Calculated properties

trigonal BiZn2Rh3 in P-3m1
functional: DFT-r2SCAN
mean density of states in a window of roughly ±0.2 eV centred on EF: 0.492 states/eV per atom